Crystal; Space group; System; Method; Result; observed
β-SnS; Cmcm; -0.5% biaxial strain in the (100) plane; PBEsol; "lattice parameter a 4.049 Å; b lattice parameter 11.22 Å; cell parameter along the c axis 4.015 Å; volumetric mass density 5.489 g cm⁻³; mean NN distance 2.588 Å; minimum first-shell distance around Sn 2.588 Å"; unstrained SnS (Pnma): density 5.08 g/cm³ (288 to 298 K)
Ge2Si; P3m1, No. 156; -; SevenNet-l3i5 (machine-learned potential); volume 22.5 Å³ per atom; -
ZrSiTe; P4/nmm, No. 129; -2% strain applied along the [110] axis; PET-OMAD-S+D3(BJ) (machine-learned potential); "E_strain 4.417 meV atom⁻¹; uniaxial tensile stress (negative in compression) -3.503 GPa"; -
Zn2ScAl3O8; R-3m, No. 166; -; WC; mh* (harmonic average over directions) 1.348 m_e; -
hexagonal MnCoGe; P63/mmc; +0.8% biaxial strain in the (0001) plane; PBE; volume 12.5 Å³ per atom; -
La6MgInC2; P4/mmm; -; SevenNet-0 (machine-learned potential); volume 29.1 Å³ per atom; -
Co2OS; P-6m2, No. 187; under an applied pressure of 5 GPa; PBE; volume 10.2 Å³ per atom; -
FeCr2O4; Fd-3m; -; HSE03; magnetic moment per atom 0.29 μ_B/atom; saturation moment per atom 0.11 μB (spinel)
SnSi4C2Ge3; Cm, No. 8; +1% (001) biaxial strain; r2SCAN; "d_max from Si to its first coordination shell 2.097 Å; perpendicular strain ε⊥ along the (001) normal -0.562 %"; -
AgBiCl4; -; 2D sheet, uniaxial strain of +1% parallel to the shortest primitive vector; HSE06@PBE; calculated lowest direct bandgap 3.080 eV; -
Hf4CN3; Cmmm, No. 65; +3% (100) biaxial strain; LDA; electronic density of states near the Fermi level (within about 0.2 eV) 0.271 states/eV per atom; -
LiPtFeF6; P-31c, No. 163; -; PBE+U; "lattice parameter a 5.209 Å; cell parameter along the c axis 9.463 Å"; -